Calculated properties

[a fit to the RPA's screening (on r²SCAN's bands)] barium zinc oxide (space group #152): inverse range of the screening = 1.34 Å⁻¹
[Boltzmann equation in PET-MAD, on a structure that the potential relaxed and DFT didn't] calcium iridium phosphide CaIr2P2 (space group #154), temperature: 300: mean lattice thermal conductivity at 300 K by the Boltzmann equation in a learned potential = 1.18 W/(m K), lattice thermal conductivity in its best direction at 300 K by the Boltzmann equation in a learned potential = 2.10 W/(m K), lattice thermal conductivity in its worst direction at 300 K by the Boltzmann equation in a learned potential = 0.73 W/(m K), ratio of the best direction's lattice thermal conductivity to the worst's at 300 K by the Boltzmann equation in a learned potential = 2.88, mean lattice thermal conductivity with one isotope of each element at 300 K by the Boltzmann equation in a learned potential = 1.20 W/(m K), mean width of the phonons, as a share of their frequency, at 300 K by the Boltzmann equation in a learned potential = 2.12 %
[RPBE] palladium silver antimonide Pd6Ag5Sb (space group #47), (1 1 3) surface (remark: on (113), next to Pd and Sb): barrier to splitting gaseous O2 in RPBE = 0.69 eV, barrier to splitting adsorbed O2 in RPBE = 0.77 eV, transition-state energy for splitting O2 in RPBE = 0.695 eV
[r²SCAN+rVV10] BaCe(CO3)2F (space group R-3m): shear modulus = 40 GPa, Young's modulus = 103 GPa
[r2SCAN meta-GGA] (2 1 0)-oriented diruthenium phosphide surface (space group #62): surface energy = 1.85 J/m²
[DFT (PBEsol)] zirconium nickel antimonide Zr5NiSb3 (space group #193), face: (1 0 0), rich: Sb: surface energy of the lowest termination of (100) at the Sb-rich limit = 1.25 J/m²
[r²SCANh] Zn8Ta7O24(PO4) (space group #8): formation energy = -2.47 eV per atom
[r²SCAN+rVV10] TaTeS (space group #11): shear modulus = 22 GPa, Young's modulus = 56 GPa
[r2SCAN meta-GGA] Ba24Cr7O44(SO4) (space group #8): density = 4.59 g/cm³, energy above competing phases = 21 meV/atom, cohesive energy = 5.28 eV/atom
[r²SCAN+rVV10] Sb3Se4 (space group R-3m): formation energy = -0.17 eV per atom
[r2SCAN meta-GGA] magnesium zinc phosphide Mg2ZnP2 (space group #156): volume = 18.3 Å³ per atom
[r2SCAN meta-GGA] scandium gallium technetium oxide Sc11Ga20TcO48 (space group #22) (remark: the magnetic order is undecided): largest atomic moment = 2.59 μB, magnetisation = 0.05 T, lead of parallel spins over the best other order = 0.0 meV per magnetic atom
[r²SCAN+rVV10] potassium magnesium fluoride K2MgF4 (space group #139): shear modulus = 29 GPa, Young's modulus = 74 GPa
[r2SCAN meta-GGA] La2C2Se (space group #15), anion: C: energy of hydrolysis to CH4 = -3.45 eV per H₂O
[r²SCAN+rVV10] LiZn2AlSe4 (space group I-42m): volume = 22.5 Å³ per atom
[r²SCAN+rVV10] zinc beryllium selenide ZnBeSe2 (space group #122): elongation of the equilibrium shape = 1, flatness of the equilibrium shape = 1.01, share of the equilibrium shape on its main form of face = 67 %, mean surface energy of the equilibrium shape = 0.62 J/m², formation energy of a 5 nm particle = -0.777 eV per atom, sphericity of the equilibrium shape = 0.905
[r2SCAN meta-GGA] PuNi3-type YNi3: net magnetic moment = 0.17 μB per atom [experiment: saturation moment per atom = 0.03 μB (magnetic measurement)]
[r2SCAN meta-GGA] La2Ir2Si (space group C2/c), interstitial N: binding energy of one added N atom = 1.60 eV, volume that one added N atom takes up = 7.2 Å³, change of the cell's net moment with one N atom added = 0.00 μB
[r2SCAN meta-GGA] Rh2O3(II)-type diindium trioxide: density = 7.47 g/cm³, energy above competing phases = 39 meV/atom, cohesive energy = 4.48 eV/atom [experiment: In2O3 (bcc, Ia-3): density = 7.18 g/cm³; In2O3 (cubic, Ia-3): cohesive energy = 2152 kJ/mol (atomization energy at 0 K)]
[r2SCAN meta-GGA] Y15NiGe16O56 (space group Cm) (remark: the magnetic order is undecided): net magnetic moment = 0.03 μB per atom
[r2SCAN meta-GGA] Rh2ZnB (space group Cmcm), (130) surface: surface energy = 1.73 J/m²
[DFT (PBEsol)] Y2SeS (space group #160): density = 5.49 g/cm³, energy above competing phases = -9 meV/atom, states at Fermi level = 0.16 per eV per atom
[r2SCAN meta-GGA] lanthanum germanide La5Ge3 (space group #193), (0001) surface: adsorption energy of H by r2SCAN = -1.077 eV, adsorption energy of CO by r2SCAN = -2.38 eV, adsorption energy of H less that of CO by r2SCAN = 1.30 eV
[r2SCAN meta-GGA] lanthanum platinum boride LaPt2B (space group #180), (11-20) surface: surface energy = 1.28 J/m²